Formula; Space group; Case; Functional; Remark; Result
Zr6CuSn intermetallic; Pm-3; -; LDA; -; mean density of states in a window of roughly ±0.2 eV centred on EF 0.739 states/eV per atom
Fe2Pt3Pd7 intermetallic; C2/m; -; PBEsol+SOC; -; "mean density of states in a window of roughly ±0.4 eV centred on EF 1.083 states/eV per atom; highest spin moment of any atom 3.243 μB; magnitude of the largest atomic orbital magnetic moment 0.076 μB"
Se2Te4W3; P-6m2; (0001) plane strained biaxially by +1%; r2SCAN+rVV10; -; "a-axis lattice constant 3.492 angstrom; c lattice constant 21.48 angstrom; density 8.929 g/cc; average nearest-neighbour interatomic distance 2.671 angstrom; minimum distance from Se to its nearest neighbors 2.578 angstrom; longest Se bond length in the first coordination shell 2.578 angstrom"
Fe3Ir13 intermetallic; Amm2; -; PBEsol; -; "aggregate compressional wave velocity VP 5.396 km/s; speed of sound (shear waves, polycrystal) 3.186 km/s; Debye temperature from elastic constants 441.0 K"
HoCoC; P42/mmc; at 5 GPa; PBEsol; -; change in cell volume -3.407 %
rubidium titanium chloride (Rb2TiCl5); P4/mmm; -; PBEsol+DMFT; -; "largest long-lived d-shell local moment in the paramagnetic state 0.987 μB; largest equal-time local magnetic moment of any d shell 1.397 μB"
Ti2Pd3NiGe3; Amm2; -2.25% biaxial strain in the (001) plane; PET-MAD-S 1.6 (machine-learned potential); -; "ΔE vs. the undeformed cell 10.90 meV per atom; average of the two in-plane principal stresses (tension taken as positive) -5.061 GPa"
Ta3Mo4 intermetallic; I4/mmm; -; PET-OMat-S (machine-learned potential); -; lowest zone-center optical phonon frequency (negative if imaginary) 65.16 1/cm
lutetium scandium germanide (Lu3ScGe4); Cm; (010) plane strained biaxially by +1%; r2SCAN; -; volume 20.8 Å³/atom
Pb3SSn3Te5; Cm; (001) plane strained biaxially by -0.8%; r2SCAN; -; computed band-gap energy 0.49 eV
MgLaPd intermetallic; P-62m; -; PBEsol; -; computed band-gap energy 0.00 eV
lithium ruthenium oxide (LiRuO3); R-3c; -; mBEEF; doubtful: it includes the strain energy of another functional's geometry; formation enthalpy -1.45 eV/atom